Simulation summary

Rb4B4Se5S7 (P1, #1)
functional: MS2
remark: doubtful: it includes the strain energy of another functional's geometry
enthalpy of mixing ΔH_mix from the P21/c end members RbBSe3 and RbBS3: -8.895 meV atom⁻¹